LuRhSn (P-62m): theory against experiment

Lattice constant a: calculated: r2SCAN meta-GGA 7.539 Å | lab: 7.529 Å (Fe2P type, X-ray diffraction)
Lattice constant c: calculated: r2SCAN meta-GGA 3.661 Å | lab: 3.646 Å (Fe2P type, X-ray diffraction)